Simulation summary

| formula | space group | method | remark | ΔH_f [eV atom⁻¹] |
|---|---|---|---|---|
| hexagonal Na3Ba3As2Bi | P-62m, no. 189 | PET-OMat-S (machine-learned potential) | - | -0.81 |
| monoclinic Ca4Sn2S3O5 | Pm, no. 6 | LDA | doubtful: it includes the strain energy of another functional's geometry | -2.32 |
| rhombohedral La3Ir7Rh2 intermetallic | R-3m, no. 166 | r2SCAN | - | -0.61 |
| monoclinic V5Cr6MoGe4 (vanadium chromium molybdenum germanide) | C2, no. 5 | HSE06 | doubtful: it includes the strain energy of another functional's geometry | 0.08 |